Computed values

With PBE, we obtain for Cs4LiAgBi2 [C2/m, monoclinic] (1 + 1 superlattice) a mean bond length at the Ag site for 2-fold coordination of 2.817 Å and a mean bond length at the Li site for 2-fold coordination of 2.780 Å.